Calculated properties

Within HSE06, interstitial B in Ga7AlAs8 (F-43m) (an ordered alloy) (remark: a lower state may be missing; a further charge may be stable; this method missed its lab check) is found to have a most positive stable charge of 1 e and a lowest thermodynamically stable charge state of -1 e.
K at an interstitial site in MgAl<sub>2</sub>O<sub>4</sub> spinel was studied in HSE06 (remark: a lower state may be missing; this method missed its lab check), where its most positive stable charge equals 1 e and its lowest thermodynamically stable charge state equals 0.00 e.
Na at an interstitial site in luzonite-type Ga<sub>0.75</sub>Al<sub>0.25</sub>As (an ordered alloy) was studied in r2SCAN with HSE06 band edges (remark: a lower state may be missing), where its most positive stable charge equals 1 e and its lowest thermodynamically stable charge state equals 0.00 e.
Interstitial As in Bi3SbTe6 (R-3m) (an ordered alloy) was studied in r2SCAN+rVV10 with HSE06 band edges (remark: a lower state may be missing; a further charge may be stable; this method missed its lab check), where its most positive stable charge equals 3 e and its lowest thermodynamically stable charge state equals -1 e.
Mo at an interstitial site in rhombohedral BaTiO<sub>3</sub> (R3m) was studied in DD-RSH-CAM (remark: a lower state may be missing; a charge may not be stable; the guest may have taken a host atom's site; this method missed its lab check), where its most positive stable charge equals 6 e.
A Mg dopant on a Bi site in α-Bi<sub>2</sub>Se<sub>3</sub> was studied in HSE06 (remark: this method missed its lab check), where its most positive stable charge equals 0.00 e and its lowest thermodynamically stable charge state equals -1 e.
Within r2SCAN+rVV10 with HSE06 band edges, a F dopant on a Sb site in ordered AlSb<sub>0.75</sub>As<sub>0.25</sub> (P-43m) (an ordered alloy) (remark: a charge may not be stable; a further charge may be stable) is found to have a most positive stable charge of 2 e and a lowest thermodynamically stable charge state of -2 e.
Within DD-RSH-CAM, a Re dopant on a Cd site in zinc-blende CdS (F-43m) is found to have a most positive stable charge of 3 e and a lowest thermodynamically stable charge state of 0.00 e.
Within r2SCAN+rVV10 with HSE06 band edges, a Ba dopant on an As site in As<sub>2</sub>Se<sub>3</sub> (C2/m) (on the 4i site with 6 Se neighbours at a mean 2.68 Å) (remark: this method missed its lab check) is found to have a most positive stable charge of 1 e and a lowest thermodynamically stable charge state of -1 e.
A Co dopant on a B site in Al<sub>7</sub>BN<sub>8</sub> (Cm) (an ordered alloy) was studied in r2SCAN with HSE06 band edges (remark: a charge may not be stable; this method missed its lab check), where its most positive stable charge equals 2 e.
Br on P's site in zinc-blende GaP (F-43m) was studied in DD-RSH-CAM, where its most positive stable charge equals 2 e and its lowest thermodynamically stable charge state equals 0.00 e.
Within r2SCAN+rVV10 with HSE06 band edges, a Pb dopant on a Mg site in ordered Mg<sub>0.75</sub>Cd<sub>0.25</sub>Te (P-43m) (an ordered alloy) (remark: a further charge may be stable; a charge may not be stable) is found to have a most positive stable charge of 2 e.
Ag at an interstitial site in ordered AlSb<sub>0.5</sub>As<sub>0.5</sub> (P-4m2) (an ordered alloy) was studied in HSE06 (remark: a lower state may be missing; this method missed its lab check), where its most positive stable charge equals 1 e and its lowest thermodynamically stable charge state equals 0.00 e.
A vanadium dopant on an Al site in ordered In<sub>0.25</sub>Al<sub>0.75</sub>P (P-43m) (an ordered alloy) was studied in DD-RSH-CAM (remark: this method missed its lab check), where its most positive stable charge equals 0.00 e and its lowest thermodynamically stable charge state equals -1 e.
Within HSE06, Cd on Ga's site in GaAlSb2 (P-4m2) (an ordered alloy) (remark: not checked against measurements) is found to have a most positive stable charge of 0.00 e and a lowest thermodynamically stable charge state of -1 e.
Within DD-RSH-CAM, a Nb dopant on a La site in C-type La<sub>2</sub>O<sub>3</sub> (on the 24d site with 6 O neighbours at a mean 2.45 Å) is found to have a most positive stable charge of 2 e and a lowest thermodynamically stable charge state of -2 e.
A Cr dopant on a C site in Si<sub>2</sub>CN<sub>4</sub> (Aea2) was studied in DD-RSH-CAM (remark: this method missed its lab check), where its most positive stable charge equals 2 e.
Within DD-RSH-CAM, interstitial Ru in rhombohedral Bi2Te3 (R-3m) (remark: a lower state may be missing; a charge may not be stable; this method missed its lab check) is found to have a most positive stable charge of 2 e.
A Gd dopant on a Mg site in ordered Mg<sub>0.25</sub>Zn<sub>0.75</sub>Se (P-43m) (an ordered alloy) was studied in HSE06 (remark: this method missed its lab check), where its most positive stable charge equals 1 e and its lowest thermodynamically stable charge state equals 0.00 e.